Calculated properties

We ran DFT-LDA on anatase TiO2 with 2 In for Ti and 1 W for Ti in 16 formula units (lowest arrangement found, stress-free, space group C2, the ideal anatase cell's axes a ≤ b) (remark: not checked against measurements) and found that its a-axis lattice constant is 3.771 Å, its unit-cell edge length b is 3.771 Å, its c-axis lattice constant is 9.731 Å, its V per formula unit is 34.60 Å3 and its largest deviation of α, β or γ from 90° is 0.1 deg.
We ran ωB97M-V on a saddle from the learned potential OrbMol-v2 on the gas-phase insertion Ru(CH3)Cp(CO)2 + SiF2 → Ru(SiF2CH3)Cp(CO)2 (remark: not checked against measurements; DFT didn't confirm this saddle) and found that its Eel(TS) − Eel(separated reactants) for singlet step 2 of 2 is 40.8 kJ/mol.